Compound; System; Theory; Length of the new Ge-F bond in the product [Å]
(110)-oriented germanium in which every top surface atom carries one H atom; etch step (*Ge)(*GeH)2Ge• + PF5(g) → (*Ge)(*GeH)2GeF + PF4(g) (the dangling bond taking F from PF5), 1.36 nm² cell; r²SCAN+rVV10; 1.78